Calculated properties

According to LDA, PtAg5 in P-62m (remark: doubtful: it includes the strain energy of another functional's geometry) has a ΔHf of 0.05 eV per atom. According to r2SCAN+D4, Ag4CuIn in P3m1 has a ΔHf of 0.08 eV per atom. At the vdW-DF3-opt2 level, monoclinic Sr2PdGe2 in C2/m (remark: doubtful: it includes the strain energy of another functional's geometry) shows a ΔHf of -0.71 eV per atom. At the vdW-DF3-opt2 level, orthorhombic Ag2GeSSe2 in Cmc21 (remark: doubtful: it includes the strain energy of another functional's geometry) shows a ΔHf of -0.17 eV per atom. According to vdW-DF-cx, tetragonal MgRh4In3 in I4/mmm (remark: doubtful: it includes the strain energy of another functional's geometry) has a ΔHf of -0.49 eV per atom. At the PET-OMat-S (machine-learned potential) level, monoclinic Zr2Nb2Fe4As3P in Pm shows a ΔHf of -0.69 eV per atom. According to r2SCAN+rVV10, tetragonal Rh4Pt5 in I4/mmm (remark: doubtful: it includes the strain energy of another functional's geometry) has a ΔHf of -0.02 eV per atom. At the r²SCAN level, Li4Pb2SnGeS4Se4 in P2 shows a ΔHf of -0.91 eV per atom. At the GAM level, tetragonal ZrNbGa in P4/nmm (remark: doubtful: it includes the strain energy of another functional's geometry) shows a ΔHf of -0.45 eV per atom. According to r2SCAN+D4, monoclinic In2Te5 in C2/m (remark: doubtful: it includes the strain energy of another functional's geometry) has a ΔHf of -0.31 eV per atom. Experimentally, In2Te5 (phase not stated) has a formation enthalpy of -45.8 kcal/mol, or -0.284 eV/atom (298 K). According to HSE, monoclinic ZrReS4 in C2/m (remark: doubtful: it includes the strain energy of another functional's geometry) has a ΔHf of -0.98 eV per atom. According to GGA-PBEsol, In2MnZr2S6 in C2/m (remark: not the ground state) has a ΔHf of -1.04 eV per atom. At the r²SCAN level, hexagonal ZrFeSb in P63mc shows a ΔHf of -0.39 eV per atom. According to PBEsol+D3(BJ), BaZn2Si2O7 in Cmcm (remark: doubtful: it includes the strain energy of another functional's geometry) has a ΔHf of -2.47 eV per atom. At the HSE level, PdPtGe in P63mc (remark: doubtful: it includes the strain energy of another functional's geometry) shows a ΔHf of -0.62 eV per atom. According to SOGGA, orthorhombic Y3Au3Ag3In2Ga in Imm2 has a ΔHf of -0.56 eV per atom. According to HSE, hexagonal Ta4Nb3 in P6/mmm has a ΔHf of 0.09 eV per atom. According to r²SCAN, Ta4NiP in P4/mcc has a ΔHf of -0.50 eV per atom. According to GGA-PBEsol, tetragonal CoPt5Cu4 in P4/mmm has a ΔHf of -0.11 eV per atom. According to MACE-MPA-0 (machine-learned potential), PbAl2TiO6 in C2/c has a ΔHf of -2.75 eV per atom. According to HSE, wadsleyite-type Zn2SiO4 (remark: doubtful: it includes the strain energy of another functional's geometry) has a ΔHf of -2.06 eV per atom. In experiments on Zn2SiO4 (willemite, R-3), the formation enthalpy is -1636.5 kJ/mol (298 K). At the LDA level, Zn2In3 in P4/mbm shows a ΔHf of 0.12 eV per atom. According to r²SCAN, orthorhombic Sc5Co2In4 in Pbam has a ΔHf of -0.49 eV per atom. At the GGA-PBEsol level, tetragonal PtNi2Cu5 in I4/mmm shows a ΔHf of -0.03 eV per atom.